DFT results

r²SCAN-L gives KTlCl4 (No. 88) ((100)-plane biaxial strain: +1.5%) a calculated energy band gap of 2.65 eV.
PBEsol+DMFT predicts that infinite-layer SrCuO2 has a largest local d moment surviving at long times in the paramagnet of 0.152 Bohr magnetons, a largest instantaneous d-shell magnetic moment of 0.748 Bohr magnetons and a quasiparticle mass enhancement 1/Z of 1.566.